Simulation summary

orthorhombic Sr<sub>2</sub>Sc<sub>4</sub>S<sub>5</sub>O<sub>3</sub> (Amm2) | MACE-MPA-0 (machine-learned potential) | frequency of the highest optical mode at Γ in the computed cell 486.1 cm⁻¹
cubic MnIrCoAl (F-43m) | r2SCAN-L | magnetization M 1.01 μ_B/atom
Cs2LiFeCl6 (Fm-3m), (110) surface, 14.1 Å film | r2SCAN (remark: not the ground state) | ionization energy 6.86 eV
RuH (Fm-3m), (110) surface, 11.2 Å film | PBEsol+SOC | electronic density of states near the Fermi level (within about 0.2 eV) 0.715 states/eV per atom
Ir5In2Sn5 (I4mm), neutral Sn vacancy (site 1 of 2), 36-atom cell | r2SCAN | average outward displacement of the defect's nearest neighbors 0.045 angstrom | maximum displacement of a host atom from its unrelaxed position 0.210 angstrom
wurtz-stannite MgCu<sub>2</sub>SiS<sub>4</sub>, Sb-for-Mg substitution, 1/4 substitution | LDA (remark: doubtful: it includes the strain energy of another functional's geometry) | substitution energy 3.97 eV
orthorhombic TiTa<sub>6</sub>W<sub>5</sub> (Immm) | HISS | computed bandgap energy 0.00 eV
monoclinic VMo<sub>2</sub>NbS<sub>8</sub> (Cm) | r2SCAN+D3(BJ) | electronic density of states near the Fermi level (within about 0.4 eV) 0.499 states/eV per atom
Sc2Ir3Rh3B4 (P2/m), Ru substituting for Ir (site 1 of 2), 1 in 6 | LDA | electronic density of states near the Fermi level (within about 0.4 eV) 0.389 states/eV per atom | maximum local spin moment 0.001 Bohr magnetons
monoclinic Sr<sub>2</sub>Ag<sub>2</sub>ZrSe<sub>3</sub>S<sub>2</sub> (C2/m) | PBEsol | formation enthalpy -1.28 eV/atom
monoclinic YSc<sub>5</sub>S<sub>6</sub> (C2/m), (010) face, film 5.5 angstroms in thickness | r2SCAN | work function 2.83 eV
monoclinic SbAsO<sub>3</sub> (P2<sub>1</sub>/c), 2D sheet, 2-layer | rVV10 | ionization energy 5.95 eV